Q: What does r2SCAN give for ZrSnC2 in P3m1 (remark: doubtful)?
A: The directionally averaged hole effective mass (harmonic mean) is 0.910 m0.

Q: What does LMBJ give for lithium aluminum disulfide in P3m1 (remark: doubtful)?
A: The directionally averaged hole effective mass (harmonic mean) is 0.901 m0.